r²SCAN+rVV10 run on P-3m1 Mg3Sb2(10-11) on Pnnm RuAs2(101) finished: work per unit area to separate the interface into two free surfaces = 1.22 J m⁻², smallest cross-interface atomic separation = 2.66 angstrom, interfacial dipole energy = -1.36 eV
r²SCAN+rVV10 run on F-43m AlP(100) on I4/mmm BaO2(001) finished: work per unit area to separate the interface into two free surfaces = 0.858 J m⁻², smallest cross-interface atomic separation = 1.67 angstrom, interfacial dipole energy = 0.823 eV
r²SCAN+rVV10 run on Fm-3m PbTe(110) on P4mm PbTiO3(100) finished: work per unit area to separate the interface into two free surfaces = 0.575 J m⁻², smallest cross-interface atomic separation = 2.46 angstrom, interfacial dipole energy = 0.481 eV
r²SCAN+rVV10 run on Im-3m Li(110) on Fd-3m MgAl2O4(110) (remark: this method failed a lab check: work of separation) finished: work per unit area to separate the interface into two free surfaces = 1.55 J m⁻²
r²SCAN+rVV10 run on Mg(10-11) covered by Ta5Ge3(110) finished: work per unit area to separate the interface into two free surfaces = 2.34 J m⁻², smallest cross-interface atomic separation = 2.69 angstrom, work function of the film minus that of the substrate = 0.244 eV
r²SCAN+rVV10 run on Pm-3m CoGa(110) on P42/nmc Nb4O5(100) finished: work per unit area to separate the interface into two free surfaces = 3.42 J m⁻², smallest cross-interface atomic separation = 2.29 angstrom, work function of the film minus that of the substrate = 0.701 eV
r²SCAN+rVV10 run on TiB2(0001) covered by Ti(0001), fit 3 finished: work per unit area to separate the interface into two free surfaces = 8.98 J m⁻², smallest cross-interface atomic separation = 2.35 angstrom, work function of the film minus that of the substrate = -1.72 eV
r²SCAN+rVV10 run on NaLuS2(0001) covered by NaCl(100), fit 2 finished: work per unit area to separate the interface into two free surfaces = 0.363 J m⁻², smallest cross-interface atomic separation = 2.53 angstrom, interfacial dipole energy = 1.69 eV
r²SCAN+rVV10 run on BaSnO3(100) covered by PtSi(100) (remark: this method failed a lab check: work of separation) finished: work per unit area to separate the interface into two free surfaces = 2.63 J m⁻²
r²SCAN+rVV10 run on Pnnm CuSe2(001) on I41/amd YVO4(110) (remark: this method failed a lab check: work of separation) finished: work per unit area to separate the interface into two free surfaces = 0.518 J m⁻²
r²SCAN+rVV10 run on TeO2(100) covered by CuNbO3(021), fit 2 finished: work per unit area to separate the interface into two free surfaces = 0.803 J m⁻², smallest cross-interface atomic separation = 1.95 angstrom, interfacial dipole energy = 1.34 eV
r²SCAN+rVV10 run on La2Pd2O5(110) covered by Rb2S(111) finished: work per unit area to separate the interface into two free surfaces = 0.957 J m⁻², smallest cross-interface atomic separation = 2.71 angstrom, interfacial dipole energy = 0.304 eV
r²SCAN+rVV10 run on CuGaSe2(110) covered by Ca3WO6(010) finished: work per unit area to separate the interface into two free surfaces = 1.07 J m⁻², smallest cross-interface atomic separation = 1.85 angstrom, interfacial dipole energy = -1.25 eV
r²SCAN+rVV10 run on AgMg(110) coating on BaO-ended BaZrO3(001) (cubic perovskite structure) (remark: this method failed a lab check: a work of adhesion's change between two substrates) finished: reversible work per unit area to separate the interface into two free surfaces = 0.690 J m⁻², adhesion work (no more than twice the surface energy of the metal) = 0.689 J m⁻², contact angle = 112 °
r²SCAN+rVV10 run on SnO2(110) covered by GaP(110) finished: work per unit area to separate the interface into two free surfaces = 1.51 J m⁻², smallest cross-interface atomic separation = 1.67 angstrom, interfacial dipole energy = -0.862 eV
r²SCAN+rVV10 run on Fm-3m Rb2PtCl6(110) on Pm-3m BaZrO3(110) finished: work per unit area to separate the interface into two free surfaces = 0.307 J m⁻², smallest cross-interface atomic separation = 2.83 angstrom, interfacial dipole energy = 0.0416 eV
r²SCAN+rVV10 run on Pnma Cs2S(100) on P63mc GaN(11-20) finished: work per unit area to separate the interface into two free surfaces = 0.590 J m⁻², smallest cross-interface atomic separation = 2.35 angstrom, interfacial dipole energy = -3.04 eV
r²SCAN+rVV10 run on MgO(100) covered by MgF2(100) finished: work per unit area to separate the interface into two free surfaces = 0.929 J m⁻², smallest cross-interface atomic separation = 1.98 angstrom, interfacial dipole energy = 0.443 eV
r²SCAN+rVV10 run on hexagonal GaN(10-10) covered by Ta2AlC(0001) (remark: this method failed a lab check: work of separation) finished: work per unit area to separate the interface into two free surfaces = 3.86 J m⁻²
r²SCAN+rVV10 run on Sn(100) on Ta2C(01−11) (anti-CdI2 structure) finished: reversible work per unit area to separate the interface into two free surfaces = 2.33 J m⁻², adhesion work (no more than twice the surface energy of the metal) = 1.19 J m⁻², contact angle = 0 °, interfacial separation = 2.46 angstrom
r²SCAN+rVV10 run on P-3m1 CaMg2Bi2(10-11) on I41/a BaWO4(101), fit 2 finished: work per unit area to separate the interface into two free surfaces = 0.601 J m⁻², smallest cross-interface atomic separation = 1.98 angstrom, interfacial dipole energy = 2.06 eV
r²SCAN+rVV10 run on Ca3VN3(010) covered by Ag(111) (remark: this method failed a lab check: work of separation) finished: work per unit area to separate the interface into two free surfaces = 1.05 J m⁻²
r²SCAN+rVV10 run on Au(111) on Mo2N(001) (anti-anatase structure) finished: reversible work per unit area to separate the interface into two free surfaces = 2.70 J m⁻², adhesion work (no more than twice the surface energy of the metal) = 2.45 J m⁻², contact angle = 0 °, interfacial separation = 2.33 angstrom
r²SCAN+rVV10 run on hexagonal MoTe2(0001) covered by Rb2SnCl6(111) finished: work per unit area to separate the interface into two free surfaces = 0.258 J m⁻², smallest cross-interface atomic separation = 3.91 angstrom, interfacial dipole energy = -0.188 eV